amorphous In-Ga-Zn-O (In:Ga:Zn = 1:3:6), O atom (bonded to 1 Ga and 3 Zn; 3.29 Å from the defect) at an O vacancy holding one H (charge +1; as H on metal; the missing O was bonded to 1 Ga and 3 Zn; nearest metals Zn at 1.7 Å, Zn at 1.9 Å, Zn at 2.2 Å, Ga at 2.9 Å and Zn at 2.9 Å) by r2SCAN (remark: such values missed their lab check; a learned potential made the glass) => ¹⁷O quadrupolar coupling constant C_Q -4.19 MHz, η (EFG) 0.61